DFT results

- a-SiO2 with 4.1 surface OH sites per nm², band of the antisymmetric C-H stretch of CH3 bonded to O (6 modes per cell) at the reacting site before the step O-H* + O-Hf(OMe)3* → (O)2Hf(OMe)2* + MeOH (earlier: Hf(OMe)4 monomer binds at O-H and loses OMe as MeOH), in-plane cell area of 1.5 nm²: PBEsol (remark: such values missed their lab check in r2SCAN+rVV10; one small patch, and a learned potential made the glass) intensity-weighted band centre (harmonic) 2981 cm⁻¹